hexagonal gallium nitride, manganese on the gallium site complexed with interstitial beryllium, charge +2, Cs symmetry, local vibrational mode: the 6th highest of 7, in a phonon gap / r²SCAN / KE(N)/KE(mode) for N at 1.68 Å from defect Be (higher ratio of 2 such atoms): 0.30 / fraction of the mode's kinetic energy on an N atom 1.68 Å from the defect's Be (smaller fraction of 2 such atoms): 0.26 / KE(defect Be)/KE(mode): 0.15 / higher of the kinetic energy distribution (KED) fractions for the 2 gallium atoms 2.27 Å from the defect's beryllium: 0.05 / mode KE fraction on one Ga at 2.27 Å from defect Be (lower of 2 values): 0.04 / fractional contribution to the kinetic energy of the mode from one nitrogen atom located 1.64 Å from the defect beryllium: 0.02
diamond-cubic Ge (Fd-3m), S on Ge's site next to S on Ge's site, at the measured lattice, charge +2, D3d symmetry, local vibrational mode: the highest of 2, shared by the defect's S and S, 2-fold degenerate / r²SCAN / fraction of the mode's kinetic energy on a Ge atom 2.38 Å from the defect's S atom (5th largest fraction among 6 such atoms): 0.04 / fraction of the mode's kinetic energy on a Ge atom 2.38 Å from the defect's S atom (6th largest fraction among 6 such atoms): 0.03